| formula | system | functional | remark | result |
|---|---|---|---|---|
| reaction Co(iPr-amd)2* → Co(CH3CH(CH3)NC(CH3)NC(CH3)CH3)(iPr-amd)* + H* on Co/Si-terminated CoSi(100) precovered with 20.5 Co per nm² | 1.56 nm² cell, iPr-amd: N,N'-diisopropylacetamidinate | harmonic transition-state theory on RPBE//rev-vdW-DF2 | may include the slab's own magnetism; may be too fast, as any rise to the separated fragments isn't counted; may be bound too weakly, as this method favours another spin | log10(k1/s⁻¹), forward step, T = 200 °C 3.8; log10(k1/s⁻¹), forward step, T = 300 °C 5.4; log10(k1/s⁻¹), forward step, T = 400 °C 6.5; log10 of the reactive sticking coefficient at 300 °C -12.7 |
| Al(C₂H₅)₃I* → Al(C₂H₅)₂I* + C₂H₅* on Al/Sc-terminated Al₃Sc(111) | - | harmonic transition-state theory on RPBE//rev-vdW-DF2 | the barrier may be far too high, as the top wasn't joined to the reactant; no saddle, as the path falls straight to the products | log10(k1/s⁻¹), forward step, T = 200 °C 4.5; log10(k1/s⁻¹), forward step, T = 300 °C 5.7; log10(k1/s⁻¹), forward step, T = 400 °C 6.5 |
| elementary step Al(acac)(N(CH₃)₂)2* → Al(N(CH₃)₂)2* + acac* over RuAl(110) with mixed Al/Ru termination | acac: acetylacetonate | harmonic transition-state theory on RPBE//rev-vdW-DF2 | the reactant is unbound in this method, so this means little | log10(k1/s⁻¹), forward step, T = 200 °C 9.4; log10(k1/s⁻¹), forward step, T = 300 °C 10.2; log10(k1/s⁻¹), forward step, T = 400 °C 10.7 |
| chlorine abstraction by AlI₃* from ZrCpCl3*, yielding ZrCpCl2* + AlClI₃*, on the Al termination of D0_23-ZrAl₃(110) | - | harmonic transition-state theory on rev-vdW-DF2 | this method missed its lab check on barriers; the saddle has no imaginary mode on a rigid slab; the saddle is mainly another motion than the bond's breaking; further bonds break past the saddle | log10 of the forward reaction rate per site in s⁻¹ at unit coverages and 200 °C 6.9; log10 of the forward reaction rate per site in s⁻¹ at unit coverages and 300 °C 8.1; log10 of the forward reaction rate per site in s⁻¹ at unit coverages and 400 °C 8.9; log10 of the reverse rate constant in s⁻¹ at 300 °C, per site at unit coverages 13.1 |
| the reaction SiClI* → SiI* + Cl* on Co/Si-terminated CoSi2(110) | - | harmonic transition-state theory on RPBE//rev-vdW-DF2 | the barrier may be too low, as DFT didn't follow the whole path | log10(k1/s⁻¹), forward step, T = 200 °C 7.5; log10(k1/s⁻¹), forward step, T = 300 °C 8.4; log10(k1/s⁻¹), forward step, T = 400 °C 9.0; log10 of the reverse rate constant in s⁻¹ at 300 °C, per site at unit coverages 5.5 |
| SiH₃CH₃* → CH₃* + SiH₃* step on a mixed Ni/Si-terminated NiSi(111) slab carrying 2.6 co-adsorbed PF₃ per nm² | supercell area of 1.16 nm² | harmonic transition-state theory on rev-vdW-DF2 | this method missed its lab check on clean surfaces' barriers | log10(k1/s⁻¹), forward step, T = 200 °C -4.0; log10(k1/s⁻¹), forward step, T = 300 °C -1.3; log10(k1/s⁻¹), forward step, T = 400 °C 0.7; log10 of the reverse rate constant in s⁻¹ at 300 °C, per site at unit coverages -11.3; decadic logarithm of the reactive sticking coefficient at 300 °C in the absence of blocking by the layer -13.8 |
| the reaction Cu(hfac)(cod)* → Cu(cyclo[CCH2CH2CHCHCH2CH2CH])(hfac)* + H* on Al-terminated θ-CuAl2(001) precovered with 13.7 H per nm² | 1.83 nm² cell, cod: 1,5-cyclooctadiene, hfac: hexafluoroacetylacetonate | harmonic transition-state theory on RPBE//rev-vdW-DF2 | the surface itself rearranges; the layer rearranges into a higher form than its reference, and a lower one may exist; an adsorbed state may be short-lived; it may split as it lands; the barrier may be too high, as the path starts above the reactants' lowest state; may include a further rebuilding of the surface; a lower path, on which other bonds change too, may exist; may be too fast, as any rise to the separated fragments isn't counted | log10(k1/s⁻¹), forward step, T = 200 °C -19.4; log10(k1/s⁻¹), forward step, T = 300 °C -13.9; log10(k1/s⁻¹), forward step, T = 400 °C -9.9 |
| decomposition of adsorbed CH₃OH to adsorbed CH₃ and adsorbed OH on the Ir(100) surface | - | harmonic transition-state theory on rev-vdW-DF2 | this method missed its lab check on barriers | log10(k1/s⁻¹), forward step, T = 200 °C -2.2; log10(k1/s⁻¹), forward step, T = 300 °C 0.6; log10(k1/s⁻¹), forward step, T = 400 °C 2.5; log10 of the reverse rate constant in s⁻¹ at 300 °C, per site at unit coverages -5.4; log10 of the reactive sticking coefficient at 300 °C -9.5 |
| surface step CH₃OH* + Br* → CH₃O* + HBr* on an Mo(321) slab carrying 6.3 preadsorbed Br atoms per nm² | supercell area of 1.11 nm² | harmonic transition-state theory on rev-vdW-DF2 | this method missed its lab check on clean surfaces' barriers | log10 of the forward reaction rate per site in s⁻¹ at unit coverages and 200 °C 5.2; log10 of the forward reaction rate per site in s⁻¹ at unit coverages and 300 °C 6.5; log10 of the forward reaction rate per site in s⁻¹ at unit coverages and 400 °C 7.4; log10 of the reverse rate constant in s⁻¹ at 300 °C, per site at unit coverages 9.7 |
| decomposition of adsorbed Rh(CH₂CHCH₂)₂(CH₂CHCH) to adsorbed Rh(CH₂CHCH₂)₂ and adsorbed CH₂CHCH on the Rh(100) surface | - | harmonic transition-state theory on r2SCAN+rVV10//rev-vdW-DF2 | the same calculation in rev-vdW-DF2 missed its lab check on barriers; a bond is so stretched that an adsorbate may be little more than its pieces; the path may not begin at the reactant's pose | log10(k1/s⁻¹), forward step, T = 200 °C 11.3; log10(k1/s⁻¹), forward step, T = 300 °C 11.6; log10(k1/s⁻¹), forward step, T = 400 °C 11.9 |
| Nb(CH₃)₃Cl₂* → Nb(CH₃)₂Cl₂* + CH₃* on Cl-precovered, Si-terminated NbSi₂(101̄2) (7.8 Cl/nm²) | supercell area of 1.53 nm² | harmonic transition-state theory on rev-vdW-DF2 | this method missed its lab check on clean surfaces' barriers; the surface itself rearranges; an adsorbed state may be short-lived; the layer has a lower arrangement that the search missed; DFT didn't follow the whole path; may be too fast, as any rise to the separated fragments isn't counted | log10(k1/s⁻¹), forward step, T = 200 °C 6.2; log10(k1/s⁻¹), forward step, T = 300 °C 7.3; log10(k1/s⁻¹), forward step, T = 400 °C 8.0 |
| reaction Zr(CH3O)(MeCp)2(CH3)* → Zr(CH3O)(MeCp)(CH3)* + (MeCp)* on Si-terminated ZrSi2(021) (axes c < a < b) | - | harmonic transition-state theory on rev-vdW-DF2 | this method missed its lab check on barriers; the saddle is mainly another motion than the bond's breaking | log10(k1/s⁻¹), forward step, T = 200 °C -6.6; log10(k1/s⁻¹), forward step, T = 300 °C -3.4; log10(k1/s⁻¹), forward step, T = 400 °C -1.2; log10 of the reverse rate constant in s⁻¹ at 300 °C, per site at unit coverages -9.8; log10 of the reactive sticking coefficient at 300 °C -11.0 |